First-principles data

Calculations on sulfur trapped by the nickel vacancy in NiSi (No. 62) (sulfur with 4 Si and 1 Ni in its coordination shell) with PBEsol on rescaled r²SCAN geometries (remark: not checked against measurements) yield a binding energy of interstitial S to the vacancy (positive if they attract, without zero-point energy) of 2.01 eV and a binding energy of interstitial S to the vacancy (positive if they attract, with zero-point energy from r2SCAN) of 2.01 eV.
With RPBE//rev-vdW-DF2, we obtain for the reaction Rh(acac)3(g) + 9 HCOOH(g) → Rh(s) + 24 CO(g) + 39/2 H2(g) (acac: acetylacetonate) (remark: this method missed its lab check, putting depositions too far uphill) an electronic reaction energy of 26.37 eV, a reaction free energy with each gas at 1 bar (200 °C) of -1.41 eV, a reaction free energy with each gas at 1 bar (300 °C) of -6.09 eV and a reaction free energy with each gas at 1 bar (400 °C) of -10.79 eV.
With PBEsol ΔSCF on r²SCAN+rVV10 geometries, we obtain for an F atom (bonded to 3 Mo of the surface) of reacted SF6 (split into F3S (on O) and 3 × F (on Mo)) on O-covered Mo(110) (0.50 ML, threefold sites, 2×1) (surface concentration Γ = 0.89 nm⁻²) (remark: its lab check passed, but had no case like this; other products may be lower) a core-level F 1s binding energy (from the Fermi level, calibrated to one measured line) of 684.61 eV.
Calculations on a substitutional bismuth impurity paired with nitrogen at an interstitial site in diamond cubic Si (charge +2, Cs symmetry, local vibrational mode: the highest of 3) with RPBE at r²SCAN's lattice yield a harmonic wavenumber (64-site cell, one k-point) of 877 cm-1.
With scalar-relativistic r²SCAN, we obtain for a free pair of neutral zinc atoms (lowest-lying state found, rV(r)/(Z_1Z_2) in atomic units) (remark: not checked against measurements) a screening function (0.25 Å apart) of 0.180, a screening function (0.3 Å apart) of 0.141, a screening function (0.35 Å apart) of 0.111, a screening function (0.4 Å apart) of 0.0853, a screening function (0.45 Å apart) of 0.0667 and a screening function (0.5 Å apart) of 0.0533.
Calculations on silver at an interstitial site in alpha-quartz O2Si (No. 154) (spin magnetic moments of 0 and 1 μB in charge states +1 and 0, respectively) with r2SCAN meta-GGA (remark: one charge is never the lowest (negative U); such energies were too low in their lab check) yield a vertical photoionization energy (electron release from charge 0) of 3.69 eV and a vertical emission energy if radiative (hole capture at charge 0) of 2.91 eV.
Calculations on the gas-phase dissociative electron attachment e⁻ + Sc(OH) → Sc + OH⁻ with CCSD(T)//ωB97X-D3(BJ) (remark: not checked against measurements) yield a thermochemical threshold energy at 0 K of 3.33 eV.
With r²SCAN+rVV10, we obtain for SiMe3(NMe2) adsorbed on fluorinated monoclinic HfO2(-111), with 18.3 F per nm² (coverage 0.76 per nm², intact) (remark: not checked against measurements; the surface is metastable, as it has a lower form; a bond of the surface opens) an adsorption energy (negative if bound) of -1.09 eV.
Calculations on a 5-layer stack of WS2 in AbA BcB CbC BaB AcA stacking (anion positions in capital letters, lowest atomic plane first) with rev-vdW-DF2 with spin-orbit coupling (remark: not checked against measurements) yield a valence band maximum relative to the vacuum above (at Γ) of -5.445 eV, a share of the valence band maximum on layer 1 from the bottom of 2 %, a share of the valence band maximum on layer 2 from the bottom of 11 %, a share of the valence band maximum on layer 3 from the bottom of 30 %, a share of the valence band maximum on layer 4 from the bottom of 42 % and a share of the valence band maximum on layer 5 from the bottom of 16 %.
Calculations on the reaction Hf(OtBu)4 → C16H35HfO4* + H* (by C-H scission; Hf(OtBu)4 = tetrakis(tert-butoxo)hafnium) at a full inhibitor layer of butanal (bound by butanal → C4H7O* + ½ H2; 4.0 per nm²) on bare W(110) slab (1.48 nm² supercell, gas pressure 10 Pa) with transition-state theory on r²SCAN+rVV10 (remark: not checked against measurements; with estimated vibrations) yield a Arrhenius activation energy of the reaction from the adsorbed state (250 °C) of 2.29 eV, a log10 of the prefactor of the reaction from the adsorbed state in s⁻¹ (250 °C) of 9.7, a log10 of the rate constant of the reaction from the adsorbed state in s⁻¹ (250 °C) of -12.3, a log10 of the reverse rate constant in s⁻¹ (250 °C) of 6.3 and a log10 of the reaction probability per collision (250 °C) of -26.7.
With LAK on r²SCAN geometries, we obtain for 4H-SiC (P63mc) with In on 2.08% of the Si sites (1.0×10²¹ cm⁻³) (periodic array of neutral dopants, site beside 4 C (hexagonal), at the undoped r2SCAN lattice, site symmetry 3m, no spin-orbit coupling) (remark: the same calculation in HSE06 missed its lab check; another form is close in energy, and other methods may prefer it) an optical effective mass along c (undoped host with as many holes in rigid bands) of 0.988 m_e and an optical effective mass perpendicular to c (undoped host with as many holes in rigid bands) of 1.11 m_e.
Calculations on O solute at the Cu Σ5(310)[001] STGB (fcc) (at interstitial sites, 1.24 atoms nm⁻² of solute) with r2SCAN meta-GGA yield a shortest O-Cu distance of 1.95 Å, a Bader charge of the O solute of -1.16 e and an expansion normal to the boundary, relative to the clean one of 0.11 Å.